{"formula": "InTi3N", "sg": "C2/m", "xc": "HSE06", "average DOS within approximately ±0.4 eV of the Fermi level [states/eV per atom]": 0.458}
{"formula": "HfSnS3", "sg": "Pnma", "xc": "optB88-vdW", "calculated bandgap energy [eV]": 1.1}
{"formula": "InN", "sg": "F-43m", "case": "Ag_In defect, 1 out of 16", "xc": "v2-sregTM", "total magnetic moment per cell [μB]": 2.074, "maximum atom-resolved spin moment [μB]": 0.367}
{"formula": "GaCuZr4(101) slab", "sg": "P4/mcc", "case": "4.1 Å thick layer", "xc": "HSEsol", "vacuum work function [eV]": 3.6}